{"formula": "orthorhombic Sr2CdAsSb", "sg": "Cmc21", "case": "point defect Si_Sb, 1 out of 6", "xc": "optB88-vdW", "remark": "doubtful: it includes the strain energy of another functional's geometry", "substitution energy [eV]": 1.9}
{"formula": "(100) monoclinic MnZrS3 surface", "sg": "P21/m", "case": "13.9-Å-thick slab", "xc": "PBEsol+DMFT", "calculated band gap [eV]": 0.0}